DFT results

| Compound | System | Theory | Remark | Distance from the C atom to its nearest neighbour, Si (charge +2) [Å] | Distance from the C atom to its nearest neighbour, Si (charge -2) [Å] |
|---|---|---|---|---|---|
| hexagonal MoSi2 | point defect C(i) | DD-RSH-CAM | this charge state isn't settled | 1.75 | 1.79 |